With PBEsol, we obtain for the (010) surface of Ba2LaSbO6 (No. 12) (6.1 Å slab) an electron affinity of 2.54 eV.